First-principles data

compound & space group & case & functional & formation enthalpy [eV per atom] \\
\hline
Cu2ScGaO4 & No. 164 & - & PBEsol & -1.87 \\
MgS3 & No. 25 & - & PBEsol & -0.54 \\
SnPt2Te6 & - & two-dimensional (2D) nanosheet & SevenNet-0 (machine-learned potential) & -0.35 \\
EuAuHg2In3 & No. 59 & - & PBE+U & -0.33 \\
Cd2YNbO6 & Fm-3m & - & PBEsol & -1.97 \\
Ba4HfV3O12 & Cmmm & - & PBE+U & -3.08 \\
TiSiO4 (titanium orthosilicate) & No. 5 & - & PBEsol & -2.92 \\
Mg4InCrO7 & No. 194 & - & PBE+U & -2.63 \\